| Formula | Functional | Remark | Thermochemical onset at 0 K [eV] |
|---|---|---|---|
| the gas-phase ion-pair formation e⁻ + GeMe2(NH2)2 → GeMe2(NH2)⁺ + NH2⁻ + e⁻ | CCSD(T)//ωB97X-D3(BJ) | not checked against measurements | 9.03 |
| reaction MoH4(g) + e⁻ → MoH3⁺(g, rearranged) + H⁻(g) + e⁻ | CCSD(T)//ωB97X-D3(BJ) | not checked against measurements | 9.21 |
| gas-phase dissociative electron attachment e⁻ + Ta(NEtMe)3 → Ta(NEtMe)2 + NEtMe⁻ | ωB97M-V//ωB97X-D3(BJ) | not checked against measurements | 3.05 |
| gas-phase electron-impact dissociative ionization e + FeH(CO)4 → FeH(CO)3⁺ + CO + 2e | r²SCAN-D4//ωB97X-D3(BJ) | not checked against measurements | 10.01 |